Q: What does r2SCAN+rVV10 give for trigonal Ta₂HfSiC₄ (space group P3m1, trigonal)?
A: The near-Fermi-level density of states (DOS, window half-width ≈ 0.2 eV) is 0.331 states/eV per atom.